Calculated properties

We ran hybrid DFT (HSE06) on O interstitial near the Si(001) interface with SiO<sub>2</sub> (2.8 Å into the Si from interface 1, bonded to 2 Si at charge 0) (remark: one site in one model; shallow levels aren't counted) and found that its stable charge state throughout the Si band gap is 0.00 e. When a regular Si atom (as a self-trapping site) near the interface of HfO2/nitrided SiO2 on Si(001) (interface 3, second contact of SiO<sub>2</sub> with HfO<sub>2</sub>, 1.1 Å into a-SiO<sub>2</sub>, N/O coordination 2/2) is calculated with TASK (remark: one site in one model; shallow levels aren't counted), the stable charge state throughout the Si band gap is 0.00 e.